Simulation summary

A sheet of GeP (R-3m) (3 layers) was studied in rVV10, where its work function φ equals 5.05 eV.